1. the reaction Ru(cymene)(chd)* → Ru(cyclo[C(CH(CH3)2)CHCHC(CH2)CHCH])(chd)* + H* on Ru(0001) precovered with 5.0 H per nm², 1.59 nm² cell, chd: 1,3-cyclohexadiene, cymene: p-cymene: RPBE//rev-vdW-DF2 (remark: the search may have missed a lower arrangement of the layer; any barrier to entering the layer is left out) TS energy vs. gas-phase reactant 1.58 eV
2. hydroxylated α-Al2O3(0001), with 15.3 bridging OH per nm², reaction O-AlMe2* + H2O → O-AlMe(OH)* + CH4 (co-reactant's ligand exchange; following O-H* + AlMe3 → O-AlMe2* + CH4; the grafted Al is bonded to one O and one OH of the surface), 1.37 nm² cell: transition-state theory on rev-vdW-DF2//r2SCAN+rVV10 (remark: r2SCAN+rVV10 missed its lab check on barriers) log₁₀ of the first-order rate constant for reaction from the adsorbed state, in s⁻¹, at 300 °C 7.3, log₁₀ of the first-order rate constant for reaction from the adsorbed state, in s⁻¹, at 400 °C 7.9
3. AlH₂(acac)(ads) on Ni(111), acac: acetylacetonate: optB88-vdW//rev-vdW-DF2 (remark: the same calculation in rev-vdW-DF2 missed its lab check; a bond is so stretched that an adsorbate may be little more than its pieces; a pose with a barely broken bond is lower; some starts fell apart, so it may be short-lived) E_ads (negative if bound) -2.08 eV, energy of formation from Al(s), CH₄(g), H₂O(g) and H₂(g) 1.81 eV
4. β-Ga₂O₃, O vacancy next to a Mg dopant on a Ga site, most favourable atomic arrangement for each defect charge: DFT-r2SCAN (remark: its two charges lie on unlike sites or axes; not checked against measurements) (+/-) CTL above the VBM 2.06 eV, ∂(ε(+1/-1) − E_VBM)/∂P -22 meV/GPa, ∂(E_CBM − ε(+1/-1))/∂P 67 meV/GPa
5. slab model of the monoclinic Hf₀.₅Zr₀.₅O₂ (100) surface (P21/c, free-standing, 6 cation layers), Hf and Zr ordered on alternate planes, bare slab biaxially strained by -3%: r2SCAN on r2SCAN+rVV10 geometries (remark: not checked against measurements) E_surf (mean of both faces, relative to the equally strained crystal) 1.93 J m-2, excess energy over the strain-free bulk monoclinic polymorph (P21/c) 608.0 meV per cation, bulk energy difference ΔE (equally strained parent crystal minus unstrained monoclinic P21/c) 89.8 meV per cation, size of the vacuum-level shift from one face to the other 0.00 eV
6. gas-phase dissociative ionization e⁻ + guan → (CH3)2CHNC(N(CH3)2)NC(CH3)2⁺ + H + 2 e⁻, parent molecule: the neutral radical of the N,N'-diisopropyl-2-dimethylamidoguanidinato ligand: B2GP-PLYP-D3(BJ)//ωB97X-D3(BJ) (remark: not checked against measurements) thermochemical threshold at 0 K 8.14 eV
7. gaseous MoO(Me-amd)⁺, singlet, cation of: (N,N'-dimethylacetamidinato)oxomolybdenum: B2GP-PLYP-D3(BJ)//ωB97X-D3(BJ) electronic energy difference (triplet minus singlet) 0.22 eV
8. InGaZnO4 (space group P2/m), Li on Zn's site, Ga and Zn ordered in rows, charge +1, spin 1, about C1 symmetry, nucleus: Ga with 5 O at 1.87 to 2.13 Å, 1.91 Å from the atom with the most spin: PBEsol on HSE06 geometries (remark: the isotropic part lacks core polarization) Fermi contact term for ⁶⁹Ga -35.0 MHz, ⁶⁹Ga anisotropic hyperfine parameter b (A∥ = a + 2b) -0.47 MHz
9. wurtzite BeO, H dopant on an O site, defect charge of +1: DFT-r2SCAN interatomic separation r(H-Be) for the 3 Be atoms closest to H 1.78 angstrom, longitudinal force constant Φ_L(H–Be) for the 3 Be atoms nearest to H -1.0 eV/Å², d(H–Be) for the 4th nearest Be atom 1.92 angstrom, H–Be stretching force constant for the 4th nearest Be atom -1.5 eV/Å²
10. 4H-SiC (P63mc) with N on 1.56% of the C sites (7.6×10²⁰ cm⁻³), periodic array of neutral dopants, site beside 4 Si (quasi-cubic), at the undoped r2SCAN lattice, site symmetry 3m, no spin-orbit coupling: TASK on r2SCAN geometries (remark: the same calculation in HSE06 missed its lab check; another form is close in energy, and other methods may prefer it) calculated change in E_g with doping (host-like valence edge to host-like conduction edge) -0.064 eV
11. oxygen vacancy near the interface between nitrided SiO₂ and the polar faces of 4H-SiC, in amorphous SiO₂, 4.3 Å from interface 2 (nitrided SiO₂ on C-face 4H-SiC(0001̄)), site bonded to 2 Si: HISS (remark: one site in one model; shallow levels aren't counted) q(E_F = E_VBM), 4H-SiC 2 e, stable charge state for E_F at the 4H-SiC conduction band minimum 0.00 e
12. aqueous cleavage of the Si-Cl bond of Si(OSiH3)(OH)2-Cl (a cluster model of SiO2 with leftover Cl) by HF, 3 additional explicit H₂O, etchant at 1 mol L⁻¹, associative reaction path: B3LYP-D4/C-PCM (remark: this method missed its lab check) free energy rise between the two structures that determine the ωB97M-V barrier (25 °C) 48.8 kJ mol⁻¹
13. 2×1-reconstructed Si(100) slab with both atoms of every dimer singly H-terminated, surface Si atom (bonded to H and 2 Si, and to S of the adsorbate; 0.1 Å above the adsorbate-free surface's top heavy atom; one of 2 alike) beside adsorbed atomic S, adsorbate coverage of 0.85 per nm²: HSE06 ΔSCF on r2SCAN+rVV10 geometries (remark: its lab check passed, but had no case like this; a bond of the surface opens) binding energy E_b of the silicon 2p3/2 level with respect to the vacuum level of the surface without adsorbates (calibrated to one measured line) 104.76 eV, silicon 2p3/2 core-electron binding energy shift (ΔCEBE) from the same level in the substrate 0.85 eV
14. the reaction Ir(cyclo[C(CH2)CHCHCHCH])* → Ir* + cyclo[C(CH2)CHCHCHCH]* on Ir(211): harmonic transition-state theory on optB88-vdW//rev-vdW-DF2 (remark: the same calculation in rev-vdW-DF2 missed its lab check on barriers) decadic logarithm of the forward rate coefficient in s⁻¹ at 200 °C 2.2, decadic logarithm of the forward rate coefficient in s⁻¹ at 300 °C 4.1, decadic logarithm of the forward rate coefficient in s⁻¹ at 400 °C 5.5, log10 of the reverse reaction rate per site in s⁻¹ at unit coverages and 300 °C 7.4
15. hydrogenated a-SiC containing 42 atom % H (Si₄₀C₄₄H₆₀ supercell), reaction Si-CH3 + H2O → Si-OH + CH4 of one molecule with one Si-CH3 bond, at a representative 1.89 Å Si–C bond, with the attacked Si coordinated by 4 C, and the leaving C by 3 H and 1 Si at 104°, 109° and 122° to that bond: transition-state theory on r2SCAN+rVV10 (remark: not checked against measurements; the glass is a bond-switching model; no tunnelling or back reaction) common logarithm of the preexponential factor A in s⁻¹ (T = 900 °C, zero-point contribution included) 11.2
16. amorphous In-Ga-Zn oxide (In:Ga:Zn = 2:1:3), In atom (neighbours O at 2.10, 2.12, 2.16, 2.26 and 2.31 Å; nearest metal Ga at 3.10 Å; 2.56 Å from the defect) at interstitial H (charge +1; as a hydroxyl; nearest metals Ga at 2.4 Å, In at 2.6 Å, In at 2.7 Å, In at 2.8 Å and In at 3.1 Å): DFT-r2SCAN (remark: not checked against measurements; a learned potential made the glass; without the cell's charged background, about 0.2 eV higher per unit of positive charge; with the core hole its sign may differ) initial-state indium 1s core-electron binding energy minus its mean value in the film without defects 0.61 eV, defect-induced initial-state shift in the In 1s binding energy of the same atom 0.30 eV